formula & space group & method & plasma frequency [eV] & rms Fermi velocity [×10⁵ m/s] & resistivity times mean free path [×10⁻¹⁶ Ω m²] & lowest plasma frequency [eV] & highest plasma frequency [eV] & resistivity times mean free path along best axis [×10⁻¹⁶ Ω m²] \\
\hline
FeNi3Al4 & P4/mmm, #123 & r2SCAN & 4.55 & 4.85 & 12.2 & 4.40 & 4.63 & 11.8 \\
Sr2SnTeSe5 & Cmc21 & r2SCAN+rVV10 & 2.91 & 9.12 & 53.5 & 0.29 & 5.02 & 18.1 \\
Ti4NbMn & C2/m, #12 & r2SCAN & 2.97 & 2.63 & 16.2 & 2.71 & 3.14 & 14.3 \\
TaCuSi & Imma, #74 & r2SCAN & 2.55 & 5.34 & 42.6 & 2.31 & 2.78 & 37.1 \\